Calculations on an O atom (neighbours Ga at 1.88 Å (which has 4 O), Ga at 1.92 Å (3 O), Zn at 1.98 Å (4 O), Zn at 2.19 Å (4 O); 2.12 Å from the defect) at an O vacancy (charge 0; the missing O was bonded to 1 In, 1 Ga and 1 Zn; nearest metals Ga at 1.5 Å, Zn at 1.8 Å, In at 1.8 Å, In at 3.4 Å and Zn at 3.4 Å) in a-InGaZnO<sub>4</sub> (cooling rate 3 K/ps) with r²SCAN with a full core hole (remark: such values missed their lab check; a learned potential made the glass) yield an O K-edge absorption onset shift relative to the same atom without the defect of -0.58 eV and a shift of the intensity-weighted mean energy of the O K-edge absorption vs. the same atom with the defect absent of -0.38 eV.